Calculated properties

monoclinic V2Se9(110) on hexagonal LaBr3(10-11) / r2SCAN+rVV10 with HSE06 band edges / valence-band edge of V2Se9 above that of LaBr3 1.54 eV / conduction-band edge of V2Se9 above that of LaBr3 -1.33 eV
CrB/O-terminated diamond(111) interface / r2SCAN with HSE06 band edges (remark: this method failed its lab check) / n-type SBH 2.86 eV / p-type SBH 2.44 eV
VPt/ZnO(0001) interface / DFT-r2SCAN / energy per unit interface area -0.88 J m⁻²
ZrGa2/6H-SiC(0001) interface / DFT-r2SCAN / energy per unit interface area 1.99 J m⁻²
B-on-Ga or B-on-In substitutional defect at the interface of In0.5Ga0.5As on (001) InP, 1.43·10¹⁴ at./cm² / DFT-HSE06 / relative energy (In site in bulk-like InP vs. main interface site) 0.11 eV / energy on the In site in the third InP atomic layer relative to the main interface site 0.00 eV / relative energy when substituting for In in the first InP atomic layer (main interface site = 0) 0.00 eV / relative energy (Ga site in bulk-like In0.5Ga0.5As vs. main interface site) 0.13 eV
bilayer V2Te2O7F2 / r2SCAN+rVV10 (remark: this method failed a lab check: normal stiffness) / k_n 156.8 GPa/nm
R-3m MgAl2Se4(0001) on Fm-3m BaSe(100) / r2SCAN+rVV10 with HSE06 band edges / valence-band edge of MgAl2Se4 above that of BaSe -0.64 eV / conduction-band edge of MgAl2Se4 above that of BaSe -1.34 eV
β-Al0.5In0.25Ga1.25O3/β-Al0.5Ga1.5O3 heterojunction, pseudomorphic on β-Al0.5In0.25Ga1.25O3(−201) / a dielectric-dependent hybrid + SOC (remark: this method failed a lab check: barrier for holes) / valence-band edge of β-Al0.5In0.25Ga1.25O3 above that of β-Al0.5Ga1.5O3 0.147 eV